Simulation summary

We ran optB88-vdW on ScNb2Si (P4/mmm) (fixed ScNb2Al cell) and found that its electronic density of states near the Fermi level (within about 0.2 eV) is 0.868 states/eV per atom.
We ran PBEsol+DMFT on SrCaRh3Zn (R3m) and found that its largest persistent d-electron local moment in the paramagnet is 0.115 μB, its largest equal-time local magnetic moment of any d shell is 1.079 μB and its m*/m_band is 1.212.
We ran HSE06 on Co2NiAl3 (C2/m) (-3% biaxial strain in the (001) plane) and found that its electronic density of states near the Fermi level (within about 0.2 eV) is 0.221 states/eV per atom, its strain energy per atom is 20.00 meV atom⁻¹ and its average in-plane normal stress (+ tensile, − compressive) is -9.477 GPa.
In the lab, unstrained NbO (NaCl type, Pm-3m) shows a band gap of 0 eV (a metal, no gap). We ran HSE06 on NbO (niobium(II) oxide) (Pm-3m) (+0.5% [111] uniaxial strain) and found that its computed energy band gap is 0.00 eV.
We ran CAM-B3LYP on AcAgOTe (P4/nmm) and found that its minimum optical phonon frequency ω_min at the Γ point (imaginary modes negative) is 41.51 1/cm.
When Cs4Pt2S2TeSe (Cm) (under 8 GPa pressure) is calculated with PBEsol, the minimum optical phonon frequency ω_min at the Γ point (imaginary modes negative) is 36.00 1/cm.
We ran r2SCAN+rVV10 on Fe6TlGe (P4/mmm) and found that its E_f is 0.14 eV/atom.
We ran MACE-MPA-0 (machine-learned potential) on Sr2As2O2Te2Se (C2/m) (remark: doubtful: the cell and its end members may not have kept one structure) and found that its mixing energy relative to Sr2As2O2Te3 and Sr2As2O2Se3 in the C2/m structure is -12.00 meV atom⁻¹.
When cubic niobium(IV) carbide (+2% (110) biaxial strain) is calculated with SOGGA (remark: doubtful), the strain energy per atom is 16.80 meV atom⁻¹.
When LaSc2Ga2 (I4/mmm) is calculated with SG4, the minimum optical phonon frequency ω_min at the Γ point (imaginary modes negative) is 108.5 1/cm.
We ran vdW-DF-cx on Mn2AsPSe8 (P-1) (remark: doubtful: it includes the strain energy of another functional's geometry) and found that its E_f is -0.25 eV/atom.
Experimentally, Si0.5Ge0.5 (alloy, amorphous) has an optical gap of 1.43 eV (film, hydrogenated a-Si,Ge:H, about 50 at.% Ge, magnetron sputtered, Tauc plot). We ran HSE06 on zinc-blende SiGe (+1.5% (111) biaxial strain) and found that its computed energy band gap is 1.05 eV.
We ran HSE06 on Cs2KI3 (P-3m1) and found that its computed direct gap E_g,dir is 4.799 eV.
We ran HSE06 on SrAg2Ga (R-3m) and found that its computed energy band gap is 0.00 eV.
We ran r2SCAN on VInAsF6 (P3) and found that its minimum optical phonon frequency ω_min at the Γ point (imaginary modes negative) is 77.95 1/cm.
We ran HSE06 on CaPdCuZn (R3m) and found that its computed energy band gap is 0.00 eV.
We ran rVV10 on Zr3S5Te (P3m1) (at 3 GPa) and found that its minimum optical phonon frequency ω_min at the Γ point (imaginary modes negative) is 31.19 1/cm.
We ran r2SCAN+rVV10 on Sn2TiS3Se3 (R3) (remark: without LO-TO splitting) and found that its maximum zone-center phonon frequency (no LO-TO splitting) is 337 1/cm.
We ran MACE-MPA-0+D3(BJ) (machine-learned potential) on InGa5B2Sb8 (R3m) (-1% [11-20] uniaxial strain) and found that its minimum optical phonon frequency ω_min at the Γ point (imaginary modes negative) is 20.34 1/cm.
When Ti2Si5C7 (R3m) is calculated with r2SCAN (remark: without LO-TO splitting), the maximum zone-center phonon frequency (no LO-TO splitting) is 905 1/cm.
We ran PET-OMat-S (machine-learned potential) on Sc3YO (Pm-3m) (under 0.5 GPa pressure) (remark: without LO-TO splitting) and found that its maximum zone-center phonon frequency (no LO-TO splitting) is 250 1/cm.
When CuC2N2Te2 (P-1) is calculated with r2SCAN+D3(BJ), the E_f is 0.45 eV/atom.
We ran PET-OMat-S (machine-learned potential) on Ru3HgSiGe (I4/mmm) (remark: without LO-TO splitting) and found that its maximum zone-center phonon frequency (no LO-TO splitting) is 310 1/cm.
We ran PET-OMat-S (machine-learned potential) on TiMoPt6 (P4/mmm) and found that its E_f is -0.49 eV/atom.